RPBE//rev-vdW-DF2 gives Cu(hfac)(cod) adsorbed on Al-terminated θ-CuAl2(001) precovered with 3.8 C2H5 per nm² (1.83 nm² cell, cod: 1,5-cyclooctadiene, hfac: hexafluoroacetylacetonate) (remark: a rough estimate, and no saddle; the path's top lies elsewhere) a penetration barrier through the adlayer, relative to the gas-phase molecule of 2.85 eV.
rev-vdW-DF2 gives PtCl2(CO)2 adsorbed on Si-terminated PtSi(011) (axes b < a < c) precovered with 5.7 Cl per nm² (1.58 nm² cell) (remark: a rough estimate, and no saddle; the path's top lies elsewhere) a penetration barrier through the adlayer, relative to the gas-phase molecule of 0.72 eV.
optB88-vdW//rev-vdW-DF2 gives Ru(EtCp)(dmpd) adsorbed on Ru(10-15) precovered with 5.9 NH per nm² (1.69 nm² cell, dmpd: 2,4-dimethylpentadienyl) (remark: the search may have missed a lower arrangement of the layer; a rough estimate, and no saddle; the path's top lies elsewhere) a penetration barrier through the adlayer, relative to the gas-phase molecule of 0.72 eV.